DFT results

KPtF<sub>6</sub> [R-3] by DFT (r2SCAN) -> unscreened plasma energy of the conduction electrons 0.75 eV, minimum Drude plasma frequency over polarization directions 0.61 eV, lowest volume plasmon energy E<sub>p</sub> 0.72 eV, width of the transparent region above the plasmon frequency 1.25 eV, solar absorptance of an opaque sample 89 %, T<sub>lum</sub> (film thickness 10 nm) 82 %